DFT results

ferroelectric orthorhombic HfO2, Ta_Hf–Zr_Hf complex, charge -1, spin 1, about C1 symmetry, nucleus: Hf with 7 O at 2.05 to 2.23 Å, 3.42 Å from the atom with the most spin / HSE06 (remark: hardly checked against measurements for such a metal; the electron may be partly the host's own; the isotropic part lacks core polarization) / Hf-177 isotropic HFCC 9.05 MHz / ¹⁷⁷Hf dipolar HFC A_dip (A∥ = A_iso + 2A_dip) 0.21 MHz